DFT results

[RPBE on rescaled r²SCAN geometries] copper (No. 225), cleavage fracture on a (100) plane decorated with Cr_Cu substitutional defects, 3.92 Cr per nm² or 1 per 4 primitive cells of the plane, neutral cell, cut between atomic planes 1.79 Å apart (remark: the same calculation in r2SCAN missed its lab check): change in relaxed work of separation per Cr atom (bulk-to-surface segregation energy, negative if embrittling) = 0.10 eV, change in relaxed work of separation ΔW_sep/W_sep,0 relative to the pure crystal = 2.4 %